DFT results

| crystal | space group | method | volume-normalized absorption cross section of a small nanosphere in water (400–700 nm) [μm²/μm³] | volume-normalized absorption cross section of a small nanosphere in water (700–1350 nm) [μm²/μm³] |
|---|---|---|---|---|
| Sc2PdAg | P4/mmm | r2SCAN | 29 | 8.6 |
| Ni5Cu4 | I4/mmm | r2SCAN | 19 | 3.9 |
| rhombohedral PtBi2Se | R-3m | r²SCAN+rVV10 | 10 | 4.0 |
| Y8As4PSe3 | R-3m | r2SCAN | 8.5 | 21 |
| hexagonal CaScNi2As2 | P63/mmc | r2SCAN | 14 | 6.7 |
| orthorhombic Zr2Cu2Al | Cmmm | r2SCAN | 18 | 5.3 |
| tetragonal Cu5Zn2Si | I4/mmm | r2SCAN | 22 | 3.0 |
| monoclinic Nb2PtSe4S2 | C2/m | r²SCAN+rVV10 | 7.7 | 4.4 |